Computed values

Within PET-OMAD-S (machine-learned potential), MgZn3O4 in Cm (-4.5% biaxial strain in the (100) plane) is found to have a volume per atom of 11.3 Å^3/atom.
BiSb in P21/m (-2% uniaxial strain along [001]) was studied in MACE-MPA-0 (machine-learned potential), where its volume per atom equals 34.6 Å^3/atom.
HfNbN2 in P-6m2 was studied in r2SCAN, where its DOS near EF (about ±0.2 eV) equals 0.337 states/eV per atom and its average Fermi velocity equals 4.689 10⁵ m/s.
Within PW91, ZrSiC2 in P3m1 (remark: doubtful: it includes the strain energy of another functional's geometry) is found to have a heat of formation of -0.11 eV per atom.